Q: What does r2SCAN give for SrSc2FeO6 (R-3)?
A: The theoretical E_g is 0.68 eV.

Task: estimate the SOGGA result for Sn3SeTe2 (P-3m1) (P-3m1 site ordering, fraction of unlike pairs = 33%).
Answer: theoretical E_g 0.00 eV